Calculated properties

Q: What does the study of a defect (r²SCAN, against HSE06's band edges) give for an aluminum-on-silicon substitution in NaInSi2P4 [I-4]?
A: The defect formation energy E_f (E_F at midgap, most favorable chemical potentials) is 0.25 eV.

Task: estimate the the study of a defect (r²SCAN, against HSE06's band edges) result for a gallium-on-germanium substitution in LiAgBeGeS4 [I-4].
Answer: defect formation energy E_f (E_F at midgap, most favorable chemical potentials) 0.09 eV

Q: What does the study of a defect (r²SCAN, against HSE06's band edges, with one trapped carrier's self-interaction removed) give for a rubidium-on-strontium substitution in Sr2PI [R-3m]?
A: The defect formation energy E_f (E_F at midgap, most favorable chemical potentials) is 1.40 eV.

Task: estimate the the study of a defect (r²SCAN, against HSE06's band edges) result for hydrogen at an interstitial site in hexagonal diamond silicon [P6_3/mmc].
Answer: defect formation energy E_f (E_F at midgap, most favorable chemical potentials) 2.26 eV

Task: estimate the the study of a defect (r²SCAN, against HSE06's band edges) result for Cr on Au's site in Au3ScO6 [R-3m].
Answer: defect formation energy E_f (E_F at midgap, most favorable chemical potentials) 2.76 eV

Q: What does the study of a defect (r²SCAN, against HSE06's band edges) give for interstitial H in Mg4As2Te [R-3m]?
A: The defect formation energy E_f (E_F at midgap, most favorable chemical potentials) is 1.83 eV.

Q: What does the study of a defect (r²SCAN, against HSE06's band edges) give for hydrogen at an interstitial site in Li2PbTe2 [P-3m1]?
A: The defect formation energy E_f (E_F at midgap, most favorable chemical potentials) is 2.00 eV.

Task: estimate the the study of a defect (r²SCAN, against HSE06's band edges) result for hydrogen at an interstitial site in Ca2Pb2YInTe6 [C2/m].
Answer: defect formation energy E_f (E_F at midgap, most favorable chemical potentials) 1.14 eV

Task: estimate the the study of a defect (r²SCAN+rVV10, against HSE06's band edges, with one trapped carrier's self-interaction removed) result for Zn on Al's site in MgAlSbTe [Pca21].
Answer: defect formation energy E_f (E_F at midgap, most favorable chemical potentials) 0.00 eV

Task: estimate the the study of a defect (r²SCAN+rVV10, against HSE06's band edges) result for K vacancy in K3TlNbO3F3 [I4mm].
Answer: defect formation energy E_f (E_F at midgap, most favorable chemical potentials) 0.60 eV

Task: estimate the the study of a defect (r²SCAN+rVV10, against HSE06's band edges) result for a phosphorus-on-sulfur substitution in LiAl2AsS2 [I-4m2].
Answer: defect formation energy E_f (E_F at midgap, most favorable chemical potentials) 1.27 eV

Q: What does the study of a defect (r²SCAN+rVV10, against HSE06's band edges, with one trapped carrier's self-interaction removed) give for Lu vacancy in Lu2SeS2 [C2/c]?
A: The defect formation energy E_f (E_F at midgap, most favorable chemical potentials) is 1.42 eV.

Q: What does the study of a defect (r²SCAN, against HSE06's band edges) give for gold at an interstitial site in tuite (tricalcium phosphate)?
A: The defect formation energy E_f (E_F at midgap, most favorable chemical potentials) is 6.03 eV and the formation energy of interstitial Au at mid-gap, referenced to elemental Au is 6.03 eV.

Task: estimate the the study of a defect (r²SCAN+rVV10, against HSE06's band edges) result for P on S's site in Li3AgZn2In2Al2S10 [P1].
Answer: defect formation energy E_f (E_F at midgap, most favorable chemical potentials) 2.52 eV

Q: What does the study of a defect (r²SCAN+rVV10, against HSE06's band edges) give for hydrogen at an interstitial site in Cu2MgTiTe4 [P-42m]?
A: The defect formation energy E_f (E_F at midgap, most favorable chemical potentials) is 1.77 eV.

Task: estimate the the study of a defect (r²SCAN, against HSE06's band edges) result for hydrogen at an interstitial site in Al2Ge2O7 [C2/c].
Answer: defect formation energy E_f (E_F at midgap, most favorable chemical potentials) 0.52 eV

Task: estimate the the study of a defect (r²SCAN+rVV10, against HSE06's band edges) result for a zinc-on-gallium substitution in ordered Ga0.75Al0.25Sb [P-43m].
Answer: defect formation energy E_f (E_F at midgap, most favorable chemical potentials) -0.18 eV

Task: estimate the the study of a defect (r²SCAN+rVV10, against HSE06's band edges, with one trapped carrier's self-interaction removed) result for Be on Al's site in Al3SbBr6 [P21].
Answer: defect formation energy E_f (E_F at midgap, most favorable chemical potentials) 0.43 eV

Task: estimate the the study of a defect (r²SCAN, against HSE06's band edges) result for a nitrogen-on-oxygen substitution in gamma-magnesium orthogermanate.
Answer: defect formation energy E_f (E_F at midgap, most favorable chemical potentials) 3.15 eV

Q: What does the study of a defect (r²SCAN+rVV10, against HSE06's band edges, with one trapped carrier's self-interaction removed) give for an arsenic-on-selenium substitution in Mg18GeSe13S6 [R-3]?
A: The defect formation energy E_f (E_F at midgap, most favorable chemical potentials) is 1.66 eV.

Task: estimate the the study of a defect (r²SCAN, against HSE06's band edges) result for silver at an interstitial site in titanium dioxide-OI [Pbca].
Answer: defect formation energy E_f (E_F at midgap, most favorable chemical potentials) 4.74 eV and formation energy of interstitial Ag at mid-gap, referenced to elemental Ag 4.74 eV

Q: What does the study of a defect (r²SCAN, against HSE06's band edges) give for hydrogen at an interstitial site in Y3ZnPO3F2 [R-3m]?
A: The defect formation energy E_f (E_F at midgap, most favorable chemical potentials) is 0.59 eV.

Q: What does the study of a defect (r²SCAN, against HSE06's band edges, with one trapped carrier's self-interaction removed) give for a calcium-on-yttrium substitution in Ba3Y4O9 [R3]?
A: The defect formation energy E_f (E_F at midgap, most favorable chemical potentials) is -0.29 eV.

Q: What does the study of a defect (r²SCAN, against HSE06's band edges) give for interstitial H in KBa5Po(BO3)3 [P63mc]?
A: The defect formation energy E_f (E_F at midgap, most favorable chemical potentials) is 1.20 eV.

Task: estimate the the study of a defect (r²SCAN+rVV10, against HSE06's band edges) result for a selenium-on-arsenic substitution in Mg6AsPN2 [Imm2].
Answer: defect formation energy E_f (E_F at midgap, most favorable chemical potentials) -0.06 eV

Q: What does the study of a defect (r²SCAN+rVV10, against HSE06's band edges) give for hydrogen at an interstitial site in PdSiSe [Pca2_1]?
A: The defect formation energy E_f (E_F at midgap, most favorable chemical potentials) is 1.07 eV.

Q: What does the study of a defect (r²SCAN, against HSE06's band edges, with one trapped carrier's self-interaction removed) give for a phosphorus-on-selenium substitution in CdBeSe2 [I-42d]?
A: The defect formation energy E_f (E_F at midgap, most favorable chemical potentials) is 0.58 eV.

Task: estimate the the study of a defect (r²SCAN, against HSE06's band edges) result for an antimony-on-uranium substitution in δ-uranium trioxide.
Answer: defect formation energy E_f (E_F at midgap, most favorable chemical potentials) 1.24 eV

Q: What does the study of a defect (r²SCAN, against HSE06's band edges) give for a potassium-on-barium substitution in Ba3PbZrS6 [R-3c]?
A: The defect formation energy E_f (E_F at midgap, most favorable chemical potentials) is -0.22 eV.

Q: What does the study of a defect (r²SCAN, against HSE06's band edges) give for a nitrogen-on-oxygen substitution in Ba2PbUO6 [P2_1/c]?
A: The defect formation energy E_f (E_F at midgap, most favorable chemical potentials) is 2.72 eV.

Q: What does the study of a defect (r²SCAN+rVV10, against HSE06's band edges) give for Pb vacancy in Pb2O3 [P21/c]?
A: The defect formation energy E_f (E_F at midgap, most favorable chemical potentials) is 2.93 eV.

Q: What does the study of a defect (r²SCAN+rVV10, against HSE06's band edges, with one trapped carrier's self-interaction removed) give for a calcium-on-yttrium substitution in BaY2PdO5 [P4/mbm]?
A: The defect formation energy E_f (E_F at midgap, most favorable chemical potentials) is -0.42 eV.